Task: estimate the HSE06 result for Sn3Ge2SiN8 [R3m].
Answer: computed band gap 2.06 eV

Task: estimate the r2SCAN result for Ta2Ag9Ni [P4/mmm] (remark: doubtful; without LO-TO splitting).
Answer: highest optical phonon frequency at Γ 175 1/cm

Q: What does r2SCAN give for distorted-rutile NbO2 [I41/a] (under 1.5 GPa) (remark: without LO-TO splitting)?
A: The highest optical phonon frequency at Γ is 783 1/cm.

Task: estimate the HSE12 result for Li2GeTe3 [Cc].
Answer: electron effective mass 0.49 m_0

Q: What does HSE06 give for Mg4MnCd3S4Te4 [Cm] (under uniaxial strain of +3% in the [010] direction)?
A: The magnetization M is 0.31 Bohr magnetons per atom.

Q: What does r2SCAN give for InNiF3 [Pm-3m]?
A: The hole effective mass (harmonic mean over directions) is 1.456 m_0 and the highest spin magnetic moment among all atomic sites is 1.732 μ_B.

Task: estimate the HSE06 result for MgCd2HgS4 [P3m1] (constrained to the MgCd2HgSe4 lattice).
Answer: computed direct band gap 1.512 eV, polycrystalline shear modulus in the Voigt-Reuss-Hill approximation 20.31 GPa, VRH Young's modulus 50.09 GPa, elastic stiffness coefficient c11 60.39 GPa, elastic stiffness coefficient c12 20.00 GPa and elastic stiffness coefficient c13 14.05 GPa

Q: What does HSE06 give for Cu2In2Te3S [C2]?
A: The lattice parameter a is 13.57 Å, the unit-cell edge length b is 6.077 Å, the unit-cell edge length c is 6.083 Å, the D_calc is 5.699 g/cm³, the avg. NN distance rNN is 2.490 Å and the lattice parameter β (conventional cell) is 116.3 degrees.

Task: estimate the MACE-MPA-0 (machine-learned potential) result for CrNbCN [C2/m].
Answer: B0 209 GPa

Task: estimate the r2SCAN result for NiCu5 [Cmmm] (at 5 GPa).
Answer: DOS within ~0.2 eV of EF 0.355 states/eV per atom, polycrystalline shear modulus in the Voigt-Reuss-Hill approximation 68.81 GPa, VRH Young's modulus 185.1 GPa, polycrystalline Poisson's ratio ν (Hill average) 0.345, vL (polycrystal) 5.521 km/s and shear sound speed (polycrystalline) 2.687 km/s

Task: estimate the r2SCAN+rVV10 result for Na2AlH5 [P4/mmm] (+2.4% (110) biaxial strain).
Answer: electron effective mass 0.44 m_0

Q: What does rSCAN give for Ba2PBr [R-3m]?
A: The formation energy from the elements is -1.87 eV atom⁻¹.

Task: estimate the rVV10 result for C10H8N2S [P-1] (under 3 GPa) (remark: without LO-TO splitting).
Answer: highest optical phonon frequency at Γ 3175 1/cm

Task: estimate the PET-OMat-S (machine-learned potential) result for V7Co [Im-3m].
Answer: vL (polycrystal) 5.896 km/s, shear sound speed (polycrystalline) 2.280 km/s and Debye temperature from elastic constants 327.9 K

Task: estimate the HISS result for Ag5Au2 [I4/mmm].
Answer: computed band gap 0.00 eV

Q: What does GFN1-xTB (tight binding) give for Ti2SnPtS8 [P2/m] ((001) biaxial strain, ε∥ = +1%, ε⊥ = 0) (remark: doubtful: it relaxed to a cell whose proportions differ from the given one's by over 8%)?
A: The DOS within ~0.4 eV of EF is 0.591 states/eV per atom, the E_strain is 1.586 meV/atom and the average of the two in-plane principal stresses (tension taken as positive) is 1.456 GPa.